DFT results

CoPd on a-Al2O3 by r2SCAN meta-GGA (remark: a learned potential made the glass; this method failed a lab check: effective work function on HfO₂) -> effective gate work function φ_m,eff 4.820 eV
ScNiSb(110) grown on Zn2SnO4(010) [spinel (110)] by r2SCAN+rVV10 -> W_sep 2.75 J/m2, shortest distance across the interface 1.99 Å, interface dipole -0.01 eV